Within DFT (PBE), GeO6Si2 (#21) (+1% uniaxial strain along [100]) is found to have an a of 5.249 Å, a length of lattice vector b of 9.127 Å, a unit-cell parameter c of 5.693 Å, a density of 2.737 g/cm3, an average nearest-neighbour interatomic distance of 1.649 Å and an average Poisson strain of -0.354 %.

Within DFT (PBEsol), Co3Fe2Ni3 (#99) (+0.5% uniaxial strain along [001]) is found to have an a of 3.480 Å, a unit-cell parameter c of 6.996 Å, a density of 9.105 g/cm3, an average nearest-neighbour interatomic distance of 2.455 Å, a smallest first-neighbour distance of iron of 2.446 Å and a largest Fe–ligand distance in the first coordination shell of 2.487 Å.